When Ru<sub>9</sub>Rh (P-6m2) (biaxially strained by -1.2% in the (0001) plane) is calculated with PET-OMat-S (machine-learned potential), the strain energy is 7.809 meV atom⁻¹ and the mean in-plane stress σ<sub>∥</sub> (positive = tensile) is -7.704 GPa.

We ran GGA-PBEsol on Co<sub>2</sub>P (Pnma) (uniaxially strained by -0.75% along [001]) and found that its strain energy is 0.565 meV atom⁻¹ and its uniaxial stress (tension positive) is -2.196 GPa.

We ran MACE-MPA-0 (machine-learned potential) on PtAgCu<sub>3</sub> (R3m) (biaxially strained by +2.4% in the (11-20) plane) and found that its strain energy is 11.21 meV atom⁻¹ and its mean in-plane stress σ<sub>∥</sub> (positive = tensile) is 5.142 GPa.

We ran MACE-MPA-0 (machine-learned potential) on rock-salt InN (Fm-3m) (+0.75% uniaxial strain along [001]) and found that its strain energy is 0.445 meV atom⁻¹ and its uniaxial stress (tension positive) is 1.446 GPa.

When Pd<sub>3</sub>Bi<sub>2</sub>Se<sub>2</sub> (C2/m) (ε<sub>biax</sub> = +3% in the (010) plane, all other strains zero) is calculated with MACE-MPA-0 (machine-learned potential), the strain energy is 13.69 meV atom⁻¹ and the mean in-plane stress σ<sub>∥</sub> (positive = tensile) is 2.890 GPa.

We ran EAM (force field) on WMo (R3) (+0.5% uniaxial strain along [1-100]) and found that its strain energy is 0.390 meV atom⁻¹ and its uniaxial stress (tension positive) is 1.508 GPa.

We ran MACE-MPA-0 (machine-learned potential) on NbHf<sub>3</sub>O<sub>8</sub> (P2/m) (uniaxially strained by +2% along [010]) and found that its strain energy is 4.104 meV atom⁻¹ and its uniaxial stress (tension positive) is 5.207 GPa.

When Co4Pd (Cmcm) (+1.5% uniaxial strain along [100]) is calculated with SevenNet-l3i5 (machine-learned potential), the strain energy is 0.726 meV atom⁻¹ and the uniaxial stress (tension positive) is 1.168 GPa.

We ran r²SCAN on CuPt-ordered InGaSb<sub>2</sub> (ε<sub>biax</sub> = +1.5% in the (0001) plane, all other strains zero) and found that its strain energy is 4.796 meV atom⁻¹ and its mean in-plane stress σ<sub>∥</sub> (positive = tensile) is 1.567 GPa.

We ran GGA-PBE on Sr2HfRuO6 (I4/m) (+2% biaxial strain in the (100) plane, other dimensions held) (remark: doubtful) and found that its strain energy is 11.76 meV atom⁻¹.

We ran GGA-PBEsol on ScInN2 (R-3m) (+3.6% biaxial strain in the (0001) plane) and found that its strain energy is 38.43 meV atom⁻¹ and its mean in-plane stress σ<sub>∥</sub> (positive = tensile) is 13.77 GPa.

When NaInO<sub>2</sub> (R-3m) (biaxially strained by +2.4% in the (0001) plane) is calculated with GGA-PBE, the strain energy is 10.89 meV atom⁻¹ and the mean in-plane stress σ<sub>∥</sub> (positive = tensile) is 5.593 GPa.

We ran DFT-LDA on SrLa2HfO6 (P21/c) (+2.4% shear strain between [001] and [010]) and found that its strain energy is 1.736 meV atom⁻¹ and its shear stress component is 1.587 GPa.

We ran GGA-PBE on Mo<sub>6</sub>PbSe<sub>4</sub>S<sub>4</sub> (P-1) (biaxially strained by +1% in the (001) plane) and found that its strain energy is 0.739 meV atom⁻¹ and its mean in-plane stress σ<sub>∥</sub> (positive = tensile) is 1.009 GPa.

We ran PET-OMat-S (machine-learned potential) on TaNbP<sub>2</sub> (Imm2) (+1.5% shear, axes [010] and [100]) and found that its strain energy is 2.131 meV atom⁻¹ and its shear stress component is 2.750 GPa.

We ran PET-OMAD-S (machine-learned potential) on Sc2Pt3Si2 (Pbam) (+1.5% biaxial strain in the (010) plane) and found that its strain energy is 7.110 meV atom⁻¹ and its mean in-plane stress σ<sub>∥</sub> (positive = tensile) is 4.654 GPa.